DFT results

| formula | space group | theory | elastic shear modulus [GPa] | elastic modulus [GPa] | Poisson's ratio | density ρ [g/cm3] | K [GPa] | universal anisotropy |
|---|---|---|---|---|---|---|---|---|
| LaY2Ag | P4/mmm | r²SCAN | 24.1 | 61.0 | 0.27 | 5.96 | 43.5 | 1.0 |